Calculated properties

crystal; symmetry; experiment; method; result
orthorhombic Ti₆CrCo₅; Cmmm, no. 65; -; DFT-r2SCAN; "D_calc 6.60 g cm⁻³; formation energy with respect to competing phases 20 meV/atom; energy of cohesion 4.92 eV/atom; electronic DOS g(EF) 0.48 per eV per atom"
monoclinic AgMnInTe₃; Cm, no. 8; -; DFT-r2SCAN; "D_calc 5.51 g cm⁻³; formation energy with respect to competing phases 17 meV/atom; energy of cohesion 2.98 eV/atom"
KHoO2; R-3m; density = 6.11 g/cm³ (α-NaFeO2 type, powder, directly measured, not X-ray density); r2SCANh; "D_calc 6.25 g cm⁻³; formation energy with respect to competing phases -159 meV/atom"
hexagonal LaAg₂Zn₃; P6/mmm, no. 191; -; DFT-r2SCAN; "D_calc 7.95 g cm⁻³; formation energy with respect to competing phases -2 meV/atom; energy of cohesion 2.64 eV/atom; electronic DOS g(EF) 0.49 per eV per atom"
cubic BaSmAl₄; F-43m, no. 216; -; DFT-r2SCAN; "D_calc 4.77 g cm⁻³; formation energy with respect to competing phases 98 meV/atom; electronic DOS g(EF) 0.44 per eV per atom"
monoclinic Sr₃RuO₆; P2₁/c, no. 14; -; DFT-r2SCAN; "D_calc 5.25 g cm⁻³; formation energy with respect to competing phases 25 meV/atom; energy of cohesion 5.20 eV/atom; electronic DOS g(EF) 0.36 per eV per atom"
orthorhombic ZrOsSi; Pnma, no. 62; -; DFT-r2SCAN; "D_calc 10.58 g cm⁻³; formation energy with respect to competing phases 5 meV/atom; energy of cohesion 7.07 eV/atom; electronic DOS g(EF) 0.13 per eV per atom"
trigonal Th₂N₂S; P-3m1, no. 164; density = 9.04 g/cm³ (Ce2O2S type, X-ray density, X-ray diffraction); DFT-r2SCAN; "D_calc 8.96 g cm⁻³; formation energy with respect to competing phases -290 meV/atom; energy of cohesion 7.16 eV/atom"
CaZrN2; R-3m; -; DFT-r2SCAN; "D_calc 4.98 g cm⁻³; formation energy with respect to competing phases -161 meV/atom; energy of cohesion 6.10 eV/atom"
Cr3Si-type Mo₃Sn; -; -; DFT-r2SCAN; "D_calc 10.22 g cm⁻³; formation energy with respect to competing phases 55 meV/atom; energy of cohesion 4.98 eV/atom; electronic DOS g(EF) 0.55 per eV per atom"
tetragonal Ba₇SrTi₈O₂₄; I4mm, no. 107; -; DFT-HSE06; "D_calc 5.90 g cm⁻³; formation energy with respect to competing phases 4 meV/atom"
La4O4Se3; Amm2; density = 6.18 g/cm³ (X-ray density); DFT-r2SCAN; "D_calc 6.10 g cm⁻³; formation energy with respect to competing phases -37 meV/atom; energy of cohesion 6.28 eV/atom"
hexagonal Sc₁₀In₃Te₃; P-62m, no. 189; -; DFT-r2SCAN; "D_calc 5.27 g cm⁻³; formation energy with respect to competing phases 35 meV/atom; energy of cohesion 4.14 eV/atom; electronic DOS g(EF) 0.49 per eV per atom"
orthorhombic Ba₂NiZn; Amm2, no. 38; -; r2SCAN+rVV10; "D_calc 5.08 g cm⁻³; formation energy with respect to competing phases 101 meV/atom; energy of cohesion 2.79 eV/atom; electronic DOS g(EF) 0.68 per eV per atom"
tetragonal Sc₂SiS; I4₁/amd, no. 141; -; DFT-r2SCAN; "D_calc 3.25 g cm⁻³; formation energy with respect to competing phases 62 meV/atom; energy of cohesion 5.36 eV/atom; electronic DOS g(EF) 0.18 per eV per atom"
orthorhombic PbGa₂O₄; Ama2, no. 40; -; DFT-r2SCAN; "D_calc 6.43 g cm⁻³; formation energy with respect to competing phases 1 meV/atom; energy of cohesion 4.68 eV/atom"
V5Ge3; P63/mcm; -; r2SCAN+rVV10; "D_calc 6.93 g cm⁻³; formation energy with respect to competing phases 43 meV/atom; energy of cohesion 5.01 eV/atom; electronic DOS g(EF) 0.67 per eV per atom"
tetragonal KGaTe₂; I-42d, no. 122; -; r2SCAN+rVV10; "D_calc 4.29 g cm⁻³; formation energy with respect to competing phases 51 meV/atom; energy of cohesion 3.01 eV/atom"
orthorhombic SnTe; Pnma, no. 62; "SnTe (Fm-3m): cohesive energy = 568 kJ/mol (heats of formation); SnTe (cubic, Fm-3m): density = 6.445 g/cm³ (298 K)"; r2SCAN+rVV10; "D_calc 6.35 g cm⁻³; formation energy with respect to competing phases 13 meV/atom; energy of cohesion 3.26 eV/atom"
monoclinic Sr₂Co₂Ge₂N; C2/m, no. 12; -; DFT-r2SCAN; "D_calc 5.72 g cm⁻³; formation energy with respect to competing phases 18 meV/atom; energy of cohesion 4.17 eV/atom; electronic DOS g(EF) 0.50 per eV per atom"
Pr2NiMnO6; P21/c; -; r2SCAN+U; "D_calc 7.06 g cm⁻³; formation energy with respect to competing phases -49 meV/atom"
orthorhombic Nd₂CoC; Immm, no. 71; -; DFT-r2SCAN; "D_calc 6.50 g cm⁻³; formation energy with respect to competing phases -24 meV/atom; electronic DOS g(EF) 0.57 per eV per atom"
orthorhombic YScSe₃; Cmcm, no. 63; -; r2SCAN+rVV10; "D_calc 5.26 g cm⁻³; formation energy with respect to competing phases 2 meV/atom; energy of cohesion 5.41 eV/atom"
monoclinic Tm₂Mo₃Si₄; P2₁/c, no. 14; -; DFT-r2SCAN; "D_calc 8.32 g cm⁻³; formation energy with respect to competing phases 7 meV/atom; electronic DOS g(EF) 0.29 per eV per atom"
orthorhombic Y₂ReC₂; Pnma, no. 62; -; DFT-r2SCAN; "D_calc 7.75 g cm⁻³; formation energy with respect to competing phases -52 meV/atom; energy of cohesion 6.75 eV/atom; electronic DOS g(EF) 0.38 per eV per atom"
orthorhombic K₂PdBi₂; Cmcm, no. 63; -; r2SCAN+rVV10; "D_calc 6.00 g cm⁻³; formation energy with respect to competing phases -10 meV/atom; energy of cohesion 2.73 eV/atom"
orthorhombic Ca₂YAu₃; Cmcm, no. 63; -; r2SCAN+rVV10; "D_calc 8.67 g cm⁻³; formation energy with respect to competing phases 19 meV/atom; energy of cohesion 4.21 eV/atom; electronic DOS g(EF) 0.56 per eV per atom"
tetragonal Cu₂BeSnTe₄; I-4, no. 82; -; DFT-r2SCAN; "D_calc 5.87 g cm⁻³; formation energy with respect to competing phases 14 meV/atom; energy of cohesion 3.23 eV/atom"
cubic V₄Co₂N; Fd-3m, no. 227; -; DFT-r2SCAN; "D_calc 7.13 g cm⁻³; formation energy with respect to competing phases 3 meV/atom; energy of cohesion 5.26 eV/atom; electronic DOS g(EF) 0.70 per eV per atom"
DyAlO₃ perovskite; -; density = 7.702 g/cm³ (perovskite, from unit-cell volume); PBE0; "D_calc 7.79 g cm⁻³; formation energy with respect to competing phases -1 meV/atom"
cubic Y₃Ni₄Ga₄; I-43m, no. 217; -; DFT-r2SCAN; "D_calc 6.75 g cm⁻³; formation energy with respect to competing phases 51 meV/atom; energy of cohesion 4.44 eV/atom; electronic DOS g(EF) 0.52 per eV per atom"
orthorhombic BaSnS₃; Pnma, no. 62; BaSnS3 (monoclinic): density = 4.14 g/cm³ (experimental); r2SCAN+rVV10; "D_calc 4.78 g cm⁻³; formation energy with respect to competing phases -18 meV/atom; energy of cohesion 4.33 eV/atom"